Calculated properties

AlCuTa2 in P4/mmm, tetragonal by r2SCAN -> resistivity times mean free path, ρλ (in the basal plane) 8.431 10⁻¹⁶ Ω m², Poisson's ratio (Hill average) 0.318, longitudinal speed of sound in a polycrystal 4.808 km/s, transverse speed of sound in a polycrystal 2.486 km/s, elastic Debye temperature 331.2 K
TaNbSi in P3m1 by PW91 -> resistivity times mean free path, ρλ (in the basal plane) 11.65 10⁻¹⁶ Ω m², resistivity times mean free path, ρλ (along c) 17.15 10⁻¹⁶ Ω m²
face-centered cubic Au, ε_biax = -2% in the (001) plane by PBE -> resistivity times mean free path, ρλ (in the basal plane) 8.704 10⁻¹⁶ Ω m², resistivity times mean free path, ρλ (along c) 8.483 10⁻¹⁶ Ω m², mean in-plane stress, positive in tension -1.856 GPa
3R-CaSi2 by optB88-vdW -> resistivity times mean free path, ρλ (in the basal plane) 60.14 10⁻¹⁶ Ω m², resistivity times mean free path, ρλ (along c) 40.36 10⁻¹⁶ Ω m²
osbornite (NTi), +3.6% [001] uniaxial strain by r2SCAN -> resistivity times mean free path, ρλ (in the basal plane) 5.928 10⁻¹⁶ Ω m², resistivity times mean free path, ρλ (along c) 6.289 10⁻¹⁶ Ω m², energy relative to the unstrained cell 19.77 meV/atom, uniaxial stress, positive in tension 16.74 GPa
Al2PSb in R-3m, rhombohedral by r2SCAN -> resistivity times mean free path, ρλ (in the basal plane) 10.92 10⁻¹⁶ Ω m², resistivity times mean free path, ρλ (along c) 16.24 10⁻¹⁶ Ω m²
Ta3Ru2Al in P4/mmm by PBEsol -> resistivity times mean free path, ρλ (in the basal plane) 9.618 10⁻¹⁶ Ω m², resistivity times mean free path, ρλ (along c) 34.28 10⁻¹⁶ Ω m², Poisson's ratio (Hill average) 0.314, longitudinal speed of sound in a polycrystal 4.857 km/s, transverse speed of sound in a polycrystal 2.532 km/s, elastic Debye temperature 334.8 K
alpha-B2Mo in P6/mmm, hexagonal, P = 8 GPa by PBEsol -> resistivity times mean free path, ρλ (in the basal plane) 5.452 10⁻¹⁶ Ω m², resistivity times mean free path, ρλ (along c) 4.419 10⁻¹⁶ Ω m²